Computed values

r²SCAN run on CsNa2VO4 [I-42m, #121] finished: density ρ = 3.65 g/cm³, energy relative to the most stable decomposition products = 31 meV atom⁻¹, cohesive energy = 4.69 eV atom⁻¹
r2SCAN+U run on Pb2NiWO6 [R3, #146] finished: density ρ = 9.91 g/cm³, energy relative to the most stable decomposition products = 28 meV atom⁻¹
r²SCAN run on Pu2C3-type Ce2C3 finished: density ρ = 7.08 g/cm³, energy relative to the most stable decomposition products = -51 meV atom⁻¹, cohesive energy = 6.53 eV atom⁻¹, density of states at the Fermi level = 0.70 per eV per atom [observed: density = 6.948 g/cm³ (X-ray)]
r2SCAN+rVV10 run on WC-type ZrTe finished: density ρ = 7.57 g/cm³, energy relative to the most stable decomposition products = -53 meV atom⁻¹, cohesive energy = 5.32 eV atom⁻¹, density of states at the Fermi level = 0.12 per eV per atom
r²SCAN run on LiMn3O6 [Cm, #8] finished: density ρ = 4.68 g/cm³, energy relative to the most stable decomposition products = 7 meV atom⁻¹, cohesive energy = 4.93 eV atom⁻¹
r²SCAN run on SrBr2 [Pnnm, #58] finished: density ρ = 3.58 g/cm³, energy relative to the most stable decomposition products = 27 meV atom⁻¹, cohesive energy = 3.88 eV atom⁻¹ [observed: SrBr2 (P4/n): cohesive energy = 263.6 kcal/mol, or 3.81 eV per atom; SrBr2 (tetragonal, P4/n): density = 4.216 g/cm³ (298 K)]
PBE run on AcCdTl [P-62m] finished: density ρ = 9.61 g/cm³, cohesive energy = 2.49 eV atom⁻¹, density of states at the Fermi level = 0.29 per eV per atom
r2SCAN+rVV10 run on Cs2Se [P4/nmm] finished: density ρ = 4.34 g/cm³, energy relative to the most stable decomposition products = 41 meV atom⁻¹, cohesive energy = 2.70 eV atom⁻¹ [observed: Cs2Se (phase not stated): density = 4.39 g/cm³ (pycnometric), cohesive energy = 2.85 eV per atom (heats of formation)]
r²SCAN run on KAl2PS6 [I422] finished: density ρ = 1.91 g/cm³, cohesive energy = 3.95 eV atom⁻¹
r²SCAN run on NaAgO2 [C2/m, #12] finished: density ρ = 5.24 g/cm³, energy relative to the most stable decomposition products = 23 meV atom⁻¹, cohesive energy = 3.20 eV atom⁻¹
r2SCAN+U run on V6O13 [C2/m] finished: density ρ = 3.92 g/cm³, energy relative to the most stable decomposition products = -7 meV atom⁻¹, density of states at the Fermi level = 0.10 per eV per atom [observed: density = 3.91 g/cm³]
PBE run on NdPtSn [Pnma] finished: density ρ = 10.77 g/cm³, density of states at the Fermi level = 0.57 per eV per atom
PBE run on NaClF2 [R-3m] finished: density ρ = 2.22 g/cm³, cohesive energy = 2.83 eV atom⁻¹
r²SCAN run on K2AgF5 [P4/mmm] finished: density ρ = 3.19 g/cm³, cohesive energy = 3.25 eV atom⁻¹
r2SCAN+rVV10 run on RbAgCu2I4 [P2, #3] finished: density ρ = 4.93 g/cm³, energy relative to the most stable decomposition products = 46 meV atom⁻¹, cohesive energy = 2.81 eV atom⁻¹
r²SCAN run on YNiGaGe2 [Cmmm, #65] finished: density ρ = 6.70 g/cm³, energy relative to the most stable decomposition products = 20 meV atom⁻¹, cohesive energy = 4.48 eV atom⁻¹, density of states at the Fermi level = 0.40 per eV per atom
r²SCAN run on KCoO2 [Pna21, #33] finished: density ρ = 3.57 g/cm³, energy relative to the most stable decomposition products = 15 meV atom⁻¹, cohesive energy = 4.26 eV atom⁻¹ [observed: KCoO2 (tetragonal, P4/nmm): density = 3.65 g/cm³ (powder, directly measured, not X-ray density)]
optB86b-vdW run on OsSeI [P-3m1], no spin finished: density ρ = 8.86 g/cm³
r²SCAN run on Y2TiB4N [P63/mmc, #194] finished: density ρ = 5.23 g/cm³, energy relative to the most stable decomposition products = 110 meV atom⁻¹, cohesive energy = 6.34 eV atom⁻¹, density of states at the Fermi level = 0.25 per eV per atom
r²SCAN run on Mn2SiN4 [Fd-3m, #227] finished: density ρ = 5.10 g/cm³, energy relative to the most stable decomposition products = 38 meV atom⁻¹, cohesive energy = 5.05 eV atom⁻¹
r²SCAN run on KNaPt4Si2 [P4/mmm, #123], spin polarization neglected finished: density ρ = 9.26 g/cm³, cohesive energy = 4.67 eV atom⁻¹, density of states at the Fermi level = 0.20 per eV per atom
r²SCAN run on Cu2B2SeS3 [P2221, #17] finished: density ρ = 4.56 g/cm³, cohesive energy = 4.32 eV atom⁻¹
r²SCAN run on LaCu3Te3 [R-3] finished: density ρ = 6.64 g/cm³, energy relative to the most stable decomposition products = 55 meV atom⁻¹, cohesive energy = 3.88 eV atom⁻¹
r2SCAN+U run on Cs2AgNiF6 [Cmmm, #65] finished: density ρ = 5.57 g/cm³, energy relative to the most stable decomposition products = 24 meV atom⁻¹